Simulation summary

compound; case; theory; remark; core-level O 1s binding energy (from the vacuum level of the adsorbate-free surface, calibrated to one measured line) [eV]; core-level O 1s binding-energy shift (relative to the substrate's own line) [eV]
α-cristobalite SiO₂(101) surface with 4.9 single silanol groups per nm²; "surface O atom (bonded to Si, and to Zr of the adsorbate; 0.3 Å below the adsorbate-free surface's top heavy atom) beside the adsorbed product of the step O-Zr(NEtMe)3* + H2O → O-Zr(NEtMe)2(OH)* + HNEtMe (earlier: Zr(NEtMe)4 binds at O-H and loses NEtMe as HNEtMe), 0.61 nm⁻² coverage"; HSE06 ΔSCF on r2SCAN+rVV10 geometries; "its lab check passed, but had no case like this; the product may have lower forms"; 536.23; -1.72